Computed values

Zr2LaNaO6 (space group Pmma, No. 51); GGA-PBE; V/N: 13.7 Å^3/atom
ordered Ge0.125Sn0.875 (space group P-43m, No. 215), uniaxial strain ε = +1.6% along [110]; PBEsol+D3(BJ); DOS near EF (about ±0.2 eV): 0.081 states/eV per atom
GaSc2Y3N6 (space group P3m1, No. 156); PET-OMat-S (machine-learned potential) (remark: without LO-TO splitting); highest phonon wavenumber at q = 0 (without LO–TO splitting): 594 1/cm
GeSiO4 (space group Cmmm); GW (G0W0@PBE); theoretical energy gap: 5.37 eV
Cu5Ni2 (space group C2/m, No. 12), under biaxial strain of -3% in the (001) plane, other dimensions fixed; GGA-PBEsol; DOS near EF (about ±0.2 eV): 0.556 states/eV per atom
Ti2MgCaO6 (space group I-42m, No. 121); MACE-MPA-0 (machine-learned potential); V/N: 11.0 Å^3/atom
willemite-II Si3N4, P = 8 GPa; PBE0@PBE; theoretical energy gap: 6.29 eV; vs lab value: Si3N4 (amorphous) at ambient pressure: band gap 5.0 eV (stoichiometric)
TiWSi2 (space group Pmm2, No. 25), ε_biax = -1% in the (001) plane; WC; theoretical energy gap: 0.00 eV
CuGaRbN2 (space group P-4m2, No. 115); DFT-LDA; theoretical energy gap: 0.00 eV
CoIr5Mg2B2 (space group P4/mbm, No. 127); GGA-PBE; formation energy per atom: -0.37 eV/atom
BiPt (space group P6_3/mmc, No. 194), fixed PtSn cell; GGA-PBEsol; DOS near EF (about ±0.2 eV): 0.421 states/eV per atom; Fermi-surface average of vF: 8.848 10⁵ m/s; directionally averaged bare plasma frequency: 7.356 eV; basal-plane Drude plasma energy ħω_p: 7.595 eV; ħω_p,c: 6.853 eV; (ρλ)_avg over directions: 9.436 10⁻¹⁶ Ω m²
FeTiLa2O6 (space group P4/mmm, No. 123); SevenNet-l3i5 (machine-learned potential) (remark: without LO-TO splitting); highest phonon wavenumber at q = 0 (without LO–TO splitting): 695 1/cm
AlB3As4 (space group P-43m, No. 215), under biaxial strain of -4.5% in the (001) plane, other dimensions fixed; HSE06 hybrid DFT; theoretical lowest direct band-gap energy E_dir: 1.305 eV
TaMoP2Cl2 (space group P-6m2); vdW-DF; formation energy per atom: -0.53 eV/atom
MoVS4 (space group P-6m2), +2% uniaxial strain along [1-100]; rev-vdW-DF2; V/N: 17.6 Å^3/atom
ordered Sn0.25Si0.75 (space group P-4m2, No. 115), ε_biax = -3% in the (001) plane; r2SCAN meta-GGA; elastic strain energy: 20.24 meV per atom; half-trace of the in-plane stress tensor (compression negative): -4.771 GPa